Calculated properties

Calculations on the complex formed by a calcium vacancy and the fluorine self-interstitial in fluorite calcium fluoride (charge -1, C3v symmetry, local vibrational mode: the only one, mainly a stretch of F-F) with RPBE at r2SCAN's lattice (remark: the structure may be metastable in r2SCAN) yield a harmonic frequency of 818 cm-1.
With r2SCAN+rVV10//rev-vdW-DF2, we obtain for SiH2Cl2 adsorbed on Si-terminated IrSi(011) (axes b < a < c) precovered with 4.4 PF3 per nm² (1.57 nm² cell) (remark: the same calculation in rev-vdW-DF2 missed its lab check on clean surfaces) an adsorption energy (negative values indicate binding) of -0.37 eV.
Calculations on a substrate-free ZrO$_{2}$ film with a thickness of 6 cation layers, cut parallel to the (001) plane of the polar Pca21 crystal (polar axis c, 1×2 cell, with 2 × (OH⁻ added on the positive face and H⁺ added on the negative face), doped with 1 Ce for Zr per 53 Å² cell, dopants in the outermost cation layer at the polarization's negative face) with r2SCAN on r2SCAN+rVV10 geometries (remark: the same calculation in r2SCAN+rVV10 missed its lab check) yield a Ce segregation energy from the middle of the slab, negative values favourable of -0.643 eV per Ce.
Calculations on C on N's site next to Li on Al's site in wurtzite AlN (P63mc) (charge -2, spin 1/2, about C3v symmetry, nucleus: Al with 4 N at 1.83 to 1.91 Å, 4.88 Å from the atom with the most spin, mean of 3 alike) with PBEsol on HSE06 geometries yield a ²⁷Al quadrupolar coupling constant of -5.41 MHz and a site spin magnetisation (Voronoi-cell integration) of 0.002 electrons.
With HSE06, we obtain for Si on B's site next to a vacancy of B in h-BN (P63/mmc) (at the measured lattice, charge -1, spin 1/2, about C1 symmetry, nucleus: B with 3 N at 1.39 to 1.47 Å, 3.89 Å from the atom with the most spin) (remark: in a test radical the isotropic part was over 25% off the all-electron value) an A(¹¹B) principal value (smallest in magnitude) of 7.89 MHz, an intermediate-magnitude principal value of A(¹¹B) of 9.46 MHz, a boron-11 HFC principal value (largest in magnitude) of 19.5 MHz and a core-polarization contribution to the ¹¹B isotropic hyperfine coupling constant of -0.34 MHz.
With DD-RSH-CAM, we obtain for Ce on Zr's site in monoclinic ZrO2 (P21/c) (remark: a further charge may be stable; not checked against measurements) a most positive stable charge state of 0.00 e.
With LDA on r2SCAN+rVV10 geometries, we obtain for a free-standing (101) film of 6 cation layers cut from tetragonal (P42/nmc) Hf0.5Zr0.5O2 (indexed on a 3.6 × 3.6 × 5.2 Å cell, Hf and Zr in alternate planes, bare, doped with 2 In for Hf and 1 O vacancy per 45 Å² cell, dopants in the outermost cation layer) (remark: the same calculation in r2SCAN+rVV10 missed its lab check; includes the doped film's leaving its phase; the doped film is only metastable with the dopants in the middle; includes a rearrangement of a face with the dopants in the middle) an In segregation energy relative to the film center, negative when favorable of -0.800 eV per In.
Calculations on the recoil ejection of HfS from the surface of initially bare monoclinic HfO2(-111), then modified (O replaced by S: 5.3 per nm²) (kick along the outward normal to the group HfS as a whole with ligands that it shared with its neighbours, which has 3 Hf-O, 2 Hf-S and 1 S-Hf bonds to the surface and whose Hf lies 1.44 Å below the highest atom, 1.31 nm² cell at 0 K, one trajectory after a recoil of 19.02 eV, the departing fragment being the kicked atoms with any ligands that hung on them, less any that have broken away) with r2SCAN molecular dynamics (remark: may be off, as the trajectory didn't conserve energy well) yield a perpendicular kinetic energy of the ejecting fragment, t = 13.92 fs of 17.11 eV, a perpendicular kinetic energy of the ejecting fragment, t = 25.35 fs of 14.85 eV, a perpendicular kinetic energy of the ejecting fragment, t = 39.99 fs of 12.64 eV, a perpendicular kinetic energy of the ejecting fragment, t = 56.08 fs of 10.73 eV, a perpendicular kinetic energy of the ejecting fragment, t = 72.29 fs of 9.05 eV and a perpendicular kinetic energy of the ejecting fragment, t = 90.06 fs of 7.37 eV.
Calculations on gaseous PGMEA (name: 1-methoxy-2-propyl acetate) with G0W0@ωB97X-D3(BJ)//ωB97X-D3(BJ) (remark: not checked against measurements) yield an ionisation energy of occupied level 19, counted from the highest, degenerate levels grouped of 20.4 eV, an ionisation energy of occupied level 20, counted from the highest, degenerate levels grouped of 21.7 eV, an ionisation energy of occupied level 21, counted from the highest, degenerate levels grouped of 23.2 eV, an ionisation energy of occupied level 22, counted from the highest, degenerate levels grouped of 24.1 eV, an ionisation energy of occupied level 23, counted from the highest, degenerate levels grouped of 25.5 eV and an ionisation energy of occupied level 24, counted from the highest, degenerate levels grouped of 31.3 eV.
Calculations on one impact of a neutral 25 eV Ne atom on Br/Si(100)-(2×1) (two Br per dimer, one on each atom) (incident along the normal, aimed at a point 0.1 Å from the highest Si atom, on a line that passes 0.77 Å from Br 2.1 Å above the top and 0.10 Å from Si at the top, slab at 0 K, depths below the host's highest atom, negative above it) with r2SCAN molecular dynamics (remark: one trajectory, not a mean) yield a nearest-neighbor distance of the projectile at t = 27.1 fs of 2.19 Å, a nearest-neighbor distance of the projectile at t = 33.1 fs of 1.66 Å, a nearest-neighbor distance of the projectile at t = 42.5 fs of 1.90 Å, a nearest-neighbor distance of the projectile at t = 49.8 fs of 2.69 Å, a nearest-neighbor distance of the projectile at t = 63.7 fs of 3.52 Å and a nearest-neighbor distance of the projectile at t = 70.6 fs of 3.76 Å.
Calculations on thermal ALD of Mo on Mo(321) from Mo(CO)6, then O2, then H2 (doses: 10 Pa for 2 s then 100 Pa for 10 s then 100 Pa for 10 s, with 5 s purges) with a mean-field microkinetic model on optB88-vdW//rev-vdW-DF2 (worse than guessing on published processes) (remark: this model missed its lab check; every site acts as a step edge in the model; the model has no sink for the precursor's carbon, so any that stays limits growth; saturation is unsure, as dense layers rebuild the surface; unlimited, CVD-like growth from an endless supply of gas, with solid C favoured) yield a net per-cycle Mo growth at 400 °C of 9000 atoms/nm².
With HSE06, we obtain for sodium in an interstitial position in Ge$_{4}$Se$_{3}$S (P$\bar{1}$) (an ordered alloy) (remark: the carriers may be the host's own; a lower state may be missing; a further charge may be stable; this method missed its lab check) an only stable charge state of 1 e.